Computed values

GaAlSb2 (P-4m2), neutral Sb-on-Ga antisite (site 2 of 2), 48-atom cell, from the pure elements / PBEsol / defect formation energy: 1.78 eV
orthorhombic WP2, Ag_{W}, x_Ag = 25% / r2SCAN / lattice constant a: 3.235 Å / lattice constant b: 11.38 Å / lattice constant c: 5.105 Å / mean distance from the doped site to its 7 nearest neighbours: 2.740 Å / change in volume per atom: 5.933 %
Sc3MnC3 (Cmcm) / PET-OMat-S (machine-learned potential) (remark: without LO-TO splitting) / top optical phonon: 822 cm⁻¹
monoclinic CsAlTe2 (C2, no. 5) / PBEsol / lattice constant a: 13.69 Å / lattice constant b: 8.058 Å / lattice constant c: 6.676 Å
(10-10)-oriented hexagonal Pd2AuZn6 surface (P-62m, no. 189), 6.4 Å thick / r2SCAN / surface energy: 1.25 J/m²
PbCdOCl2 (P21/c), (010) surface, 12.0 Å film / HSE06 / computed band gap: 4.56 eV
monoclinic Y5SiSe5 (C2/m, no. 12) / LDA / density of states within about 0.4 eV of the Fermi level: 0.213 states/eV per atom
tetragonal Rb5AuO2Po (P4/mmm, no. 123) / PBEsol0 / computed widest gap near the Fermi level: 2.924 eV / computed gap between filled and empty levels: 2.924 eV
tetragonal Ru4Al (I4/m, no. 87) / PBEsol+DMFT / largest lasting moment of a d shell in the paramagnet: 0.193 μB / largest instantaneous moment of a d shell: 1.574 μB / mass enhancement of the quasiparticles: 1.262
hexagonal ScTiIr (P-62m, no. 189) / PBEsol / lowest optical phonon at the zone centre (negative if imaginary): 67.97 cm⁻¹
CoFe (Pm-3m) / HSE06 / computed band gap: 0.00 eV [experimental value: CoFe (phase not stated): band gap = 0 eV (metallic, no gap)]
(100)-oriented orthorhombic Cu2InSn surface (Pmmn, no. 59), 8.2 Å thick / HISS+SOC / computed band gap: 0.00 eV
tetragonal Ba2MgAl3Ge4 (P-4m2, no. 115), neutral Vac_{Al} (4-fold site), 30-atom simulation cell / PBEsol / density of states within about 0.4 eV of the Fermi level: 0.211 states/eV per atom
rhombohedral NiAgCu4Al2 (R3m, no. 160) / r2SCAN / density of states within about 0.4 eV of the Fermi level: 0.287 states/eV per atom
Heusler ScCu2Ga, Hf_{Sc}, 1 in every 8 substituted / r2SCAN / lattice constant a: 6.132 Å / mean distance from the doped site to its 8 nearest neighbours: 2.658 Å / change in volume per atom: 0.034 %
(101)-oriented tetragonal LaNi4Si2 surface (I4/mcm, no. 140), 12.8 Å thick / HSEsol / density of states within about 0.2 eV of the Fermi level: 0.442 states/eV per atom
Sc4C2F3, N substituting for C in a sheet, 1 in 8 / r2SCAN+D3(BJ)-ATM / density of states within about 0.4 eV of the Fermi level: 0.291 states/eV per atom
monoclinic TaPtTe5 (P21/m, no. 11), neutral Vac_{Ta}, 28-atom cell, μi = μi(pure element) / MACE-MPA-0 (machine-learned potential) (remark: doubtful: it includes the strain energy of another functional's geometry) / defect formation energy: 3.09 eV
hexagonal Hf6Zr2Mn (P-62m, no. 189) / HSEsol / density of states within about 0.4 eV of the Fermi level: 0.893 states/eV per atom
(11-20)-oriented trigonal BaYPt2P2 surface (P-3m1, no. 164), 10.3 Å thick / HSE12s / density of states within about 0.2 eV of the Fermi level: 0.335 states/eV per atom
orthorhombic Sr3AsBi (Pmmn, no. 59) / HSE06 / computed band gap: 1.14 eV
Cd2Zn3SSe4 (C2) / HSE06 / computed widest gap near the Fermi level: 2.041 eV / computed gap between filled and empty levels: 2.041 eV
rhombohedral IrPtTe6 (R-3, no. 148) / r2SCAN-L / computed band gap: 0.00 eV
(110)-oriented tetragonal Ta8Ru surface (I4/mmm, no. 139), 6.9 Å thick / HSE06 / computed band gap: 0.00 eV
trigonal Mg3Ru3Ga2B (P31m, no. 157), Si_{Ga}, 1 in every 6 substituted / PBEsol / density of states within about 0.4 eV of the Fermi level: 0.464 states/eV per atom
(001)-oriented tetragonal Ni2Cu surface (I41/amd, no. 141), 15.7 Å thick / r2SCAN / work function: 4.80 eV
hexagonal KTe (P63/mmc, no. 194) / HSE12 / computed band gap: 1.76 eV
(110)-oriented tetragonal Pt4Ni surface (I4/m, no. 87), 12.9 Å thick / LDA / net moment: 0.24 μB per atom
triclinic C3NH5Br (P-1, no. 2), 2D slab, 2-layer-thick film / r2SCAN / electron affinity: 2.93 eV
FrLiZnPo2 (I-4m2), (100) surface, 9.1 Å film / r2SCAN+D3(BJ)-ATM (remark: doubtful: it includes the strain energy of another functional's geometry) / surface energy: 0.36 J/m²
monoclinic Sc8S4AsSe7 (C2, no. 5), two solute atoms far from each other / PBEsol (remark: doubtful: the cell, or its vacuum, may be too small for this result) / interaction energy of the pair (negative for attraction): -0.108 eV
tetragonal ScNi4As2 (P42/mnm, no. 136), neutral Vac_{As}, 28-atom simulation cell / r2SCAN-L / density of states within about 0.4 eV of the Fermi level: 0.806 states/eV per atom